Calculated properties

Calculations on Y2HfGe2 in P4/mbm with r2SCAN meta-GGA yield an occupation n_4p per Ge atom of 3.1 and a band center ε_4p − E_F of occupied Ge states of -2.33 eV.

With r2SCAN meta-GGA, we obtain for KSb2O4(PO4) in C2/c an occupation n_3p per K atom of 6.0, a centre of gravity of the occupied K 3p states with respect to the top of the valence band of -10.87 eV, an occupation n_5s per Sb atom of 0.7, a centre of gravity of the occupied Sb 5s states with respect to the top of the valence band of -8.22 eV, an occupation n_5p per Sb atom of 1.1 and a centre of gravity of the occupied Sb 5p states with respect to the top of the valence band of -4.90 eV.